{"formula": "K2MgSe2O6", "sg": "R-3m, #166", "xc": "r2SCAN", "ρ [g/cc]": 3.62, "atomization energy per atom [eV atom⁻¹]": 4.04}